First-principles data

monoclinic VTiO4 (space group #11), Br incorporated on the O sublattice (site 4 of 4), 1 of 16 replaced | PBEsol+SOC | total spin magnetic moment of the cell 4.999 μB | largest local magnetic moment (spin contribution) 1.390 μB | maximum absolute local orbital moment 0.020 μB
orthorhombic CuSbTe (space group #62), Fe incorporated on the Cu sublattice, 1 of 8 replaced | DFT-r2SCAN (remark: doubtful: the moment doesn't fit the electron count, so bands are partly filled on this k-mesh) | total spin magnetic moment of the cell 2.787 μB | largest local magnetic moment (spin contribution) 2.840 μB
rhombohedral Cu3P2O8 (space group #146), As incorporated on the P sublattice (site 1 of 2), 1 of 4 replaced | DFT-r2SCAN (remark: not the ground state) | total spin magnetic moment of the cell 6 μB | largest local magnetic moment (spin contribution) 0.699 μB
rhombohedral IrCa4O6 (space group #167), Ga incorporated on the Ir sublattice, 1 of 4 replaced | DFT-PBEsol | total spin magnetic moment of the cell 4 μB | largest local magnetic moment (spin contribution) 0.645 μB
triclinic CuB2SnO6 (space group #2), neutral vacant B site, 30-atom supercell | DFT-PBEsol | total spin magnetic moment of the cell 2 μB | largest local magnetic moment (spin contribution) 0.826 μB
anti-ReO3 Cu3N, Ir incorporated on the Cu sublattice, 1 of 24 replaced | r2SCAN+rVV10 (remark: doubtful: the moment doesn't fit the electron count, so bands are partly filled on this k-mesh) | total spin magnetic moment of the cell 1.111 μB | largest local magnetic moment (spin contribution) 0.491 μB
monoclinic Sn3HfS5Se3 (space group #6), Bi incorporated on the Sn sublattice (site 2 of 3), 1 of 9 replaced | TM (remark: doubtful) | total spin magnetic moment of the cell 0.499 μB | largest local magnetic moment (spin contribution) 0.045 μB
monoclinic Si2CN4 (space group #7), Te incorporated on the N sublattice (3-fold site), 1 of 16 replaced | WC | total spin magnetic moment of the cell 1 μB | largest local magnetic moment (spin contribution) 0.508 μB
orthorhombic BaSi2, Mn incorporated on the Si sublattice (site 2 of 3), 1 of 16 replaced | DFT-r2SCAN | total spin magnetic moment of the cell 5 μB | largest local magnetic moment (spin contribution) 4.044 μB
monoclinic Al5Ga2N7 (space group #12), C incorporated on the N sublattice (next to 4 Al and 2 Ga), 1 of 21 replaced | DFT-r2SCAN | total spin magnetic moment of the cell 1 μB | largest local magnetic moment (spin contribution) 0.348 μB
triclinic WLuO4Cl (space group #2), neutral vacant Cl site, 42-atom supercell | DFT-PBEsol | total spin magnetic moment of the cell 1 μB | largest local magnetic moment (spin contribution) 0.108 μB
orthorhombic ordered Cd0.5Hg0.25Zn0.25Se (space group #38), neutral vacant Hg site, 32-atom supercell | mBEEF (remark: doubtful: the moment doesn't fit the electron count, so bands are partly filled on this k-mesh) | total spin magnetic moment of the cell 1.641 μB | largest local magnetic moment (spin contribution) 0.225 μB
LaInF6 (space group Fm-3m), O substituting for F, 1 in 24 | r2SCAN+rVV10 | total spin magnetic moment of the cell 1 μB | largest local magnetic moment (spin contribution) 0.897 μB
Al7P6As (space group R3m), neutral P vacancy (site 3 of 6), 56-atom cell | AM05 (remark: doubtful: the moment doesn't fit the electron count, so bands are partly filled on this k-mesh) | total spin magnetic moment of the cell 0.555 μB | largest local magnetic moment (spin contribution) 0.029 μB
orthorhombic NiPt2Ti3Si3 (space group #44), neutral antisite Ti on the Pt sublattice, 36-atom supercell | DFT-PBEsol | total spin magnetic moment of the cell 3.997 μB | largest local magnetic moment (spin contribution) 1.135 μB
rhombohedral Nb3HfO6 (space group #148), Y incorporated on the Hf sublattice, 1 of 4 replaced | r2SCAN+D3(BJ)-ATM (remark: doubtful: the cell isn't fully relaxed) | total spin magnetic moment of the cell 0.969 μB | largest local magnetic moment (spin contribution) 0.101 μB
rhombohedral FeBa3O4 (space group #167), Ga incorporated on the Fe sublattice, 1 of 4 replaced | DFT-HSE06 (remark: doubtful) | total spin magnetic moment of the cell 13 μB
Cs5Nb2S4Cl9 (space group Immm), Ti substituting for Nb, 1 in 4 | WC | total spin magnetic moment of the cell 1 μB | largest local magnetic moment (spin contribution) 0.443 μB
Na4BaAs2 (space group R-3m), neutral Ba-on-Na antisite (11-fold site), 28-atom cell | DFT-HSE06 (remark: doubtful) | total spin magnetic moment of the cell 0.000 μB | largest local magnetic moment (spin contribution) 0.000 μB
trigonal MnHf2Ba3O9 (space group #164), neutral vacant Ba site (site 2 of 2), 30-atom supercell | DFT-r2SCAN (remark: doubtful: the moment doesn't fit the electron count, so bands are partly filled on this k-mesh) | total spin magnetic moment of the cell 6.856 μB | largest local magnetic moment (spin contribution) 2.744 μB
monoclinic PbGe4O9 (space group #5), neutral vacant Ge site (site 1 of 3), 28-atom supercell | TASK | total spin magnetic moment of the cell 2 μB | largest local magnetic moment (spin contribution) 0.362 μB
monoclinic ordered PbHf0.75Ti0.25O3 (space group #6), Sb incorporated on the Pb sublattice (site 3 of 3), 1 of 8 replaced | DFT-PBEsol (remark: doubtful: the moment doesn't fit the electron count, so bands are partly filled on this k-mesh) | total spin magnetic moment of the cell 0.778 μB | largest local magnetic moment (spin contribution) 0.301 μB
orthorhombic NbTa2K3O9 (space group #65), neutral vacant Ta site, 30-atom supercell | TM | total spin magnetic moment of the cell 5 μB | largest local magnetic moment (spin contribution) 0.843 μB
ZrHf2S4Se2, neutral vacant S site (site 3 of 4) in a sheet, 27-atom supercell | DFT-r2SCAN (remark: doubtful) | total spin magnetic moment of the cell 0.500 μB | largest local magnetic moment (spin contribution) 0.056 μB
orthorhombic Ni3Pd3Fe2 (space group #47), neutral antisite Ni on the Pd sublattice (next to 4 Fe, 6 Ni and 2 Pd), 32-atom supercell | DFT-HSE06 | total spin magnetic moment of the cell 41.55 μB | largest local magnetic moment (spin contribution) 3.618 μB
rhombohedral Sb4Te3 (space group #166), Ta incorporated on the Sb sublattice (6-fold site), 1 of 16 replaced | DFT-r2SCAN | total spin magnetic moment of the cell 2.071 μB | largest local magnetic moment (spin contribution) 1.230 μB
trigonal Ga3NPAs (space group #156), neutral H in an interstitial position, 48-atom supercell | MS-B86bl (remark: doubtful: the moment doesn't fit the electron count, so bands are partly filled on this k-mesh) | total spin magnetic moment of the cell 0.557 μB | largest local magnetic moment (spin contribution) 0.064 μB
Sr2AgCuAs2 (space group P-6m2), neutral As vacancy (next to 3 Cu), 24-atom cell | DFT-r2SCAN (remark: doubtful: the moment doesn't fit the electron count, so bands are partly filled on this k-mesh) | total spin magnetic moment of the cell 0.547 μB | largest local magnetic moment (spin contribution) 0.026 μB
AlNbO4 (space group F-43m), P substituting for O, 1 in 16 | DFT-PBEsol | total spin magnetic moment of the cell 1 μB
orthorhombic Cd2OS (space group #62), Cu incorporated on the Cd sublattice (4-fold site), 1 of 16 replaced | DFT-PBEsol (remark: doubtful) | total spin magnetic moment of the cell 0.380 μB | largest local magnetic moment (spin contribution) 0.197 μB
cubic Mg4P6N12S (space group #217), Ag incorporated on the Mg sublattice, 12.5% Ag doping | DFT (LDA) | total spin magnetic moment of the cell 1 μB | largest local magnetic moment (spin contribution) 0.263 μB
trigonal LuLaCs2S4 (space group #164), neutral vacant La site, 32-atom supercell | r2SCAN+rVV10 | total spin magnetic moment of the cell 3 μB | largest local magnetic moment (spin contribution) 0.441 μB